Calculated properties

[r²SCAN] CaCoC [P21/c]: G = 45.2 GPa, elastic modulus = 119 GPa, Poisson's coefficient ν = 0.32, density = 4.29 g/cm^3, B = 100 GPa, universal elastic anisotropy (AU) = 1.8